Computed values

Compound	Case	Method	Minimum C–Mo separation [Å]	Q_Bader of solute C [e]	Volume of the C solute's Voronoi cell [Å3]
interstitial C at the asymmetric 35.4° grain boundary (1 -4 1)/(-11 -4 5) (Σ27) in bcc Mo	site ranked 57 of 67 from the most stable by a learned potential, 0.79 solute atoms per nm²	r2SCAN	1.98	-1.52	9.5